- Zr3Ga2 in P4/mbm, (100) surface, 7.3 Å film: LDA (remark: doubtful: it includes the strain energy of another functional's geometry) E_surf 2.32 J/m²
- In2GaAl3P6 in P31m, no. 157: SevenNet-0 (machine-learned potential) elastic constant C44 28.73 GPa, highest Γ-point phonon frequency of the simulation cell 374.9 cm⁻¹, Poisson's ratio νH in the Hill approximation 0.313, HV (empirical estimate) 4.860 GPa, polycrystalline P-wave velocity 5.829 km/s, polycrystalline transverse sound velocity 3.042 km/s